LDA gives hexagonal AsGa₂Ti₆ (space group P6̄2m, hexagonal) a mean density of states in a window of roughly ±0.2 eV centred on E_F of 0.840 states/eV per atom.
PBEsol predicts that α-cristobalite O₂Si ((100)-plane biaxial strain: -1%) has a lowest optical-branch frequency at the BZ center (negative for an imaginary mode) of 44.20 cm-1.